Calculated properties

Within PET-MAD-S 1.6 (machine-learned potential), SrAl2Si2 [P-3m1] ((0001) plane strained biaxially by +3%) is found to have a volume of 24 Å^3/atom. hcp gadolinium was studied in PBE, where its largest local spin magnetic moment μ_spin equals 7.009 μB. When it is measured, the ordered moment is 6.44 μB (single crystal, for Gd, local 4f moment by spin density integration, below saturation at unstated measurement temperature, excludes conduction electron polarization, polarized neutron diffraction). GaPbTe [R-3m] (-1.5% biaxial strain in the (0001) plane, other dimensions held) was studied in r2SCAN+rVV10, where its calculated energy band gap equals 0.0 eV. Ga7P6As [Cm] was studied in PBE0, where its calculated energy band gap equals 2.9 eV. Within RPBE, Ge2Al2Te5 [P-3m1] is found to have a calculated energy band gap of 0.0 eV. Within PBEsol+D3, SnSSe [P3m1] (biaxially strained by +1.6% in the (0001) plane, cell otherwise fixed) is found to have a CBM effective mass of 0.30 m₀. LaYAl2O6 [R32] was studied in PBEsol, where its a equals 5.321 Å, its unit-cell parameter c equals 12.88 Å, its ρ equals 5.960 g/cc, its mean distance to the closest neighbouring atom equals 1.987 Å, its minimum first-shell coordination distance d_min of La equals 2.391 Å and its maximum first-shell La–neighbour separation r_max equals 2.391 Å. Within r2SCAN+rVV10, NbTa2C3 [P-62m] (at 10 GPa) is found to have an electronic density of states near the Fermi level (within about 0.2 eV) of 0.761 states/eV per atom.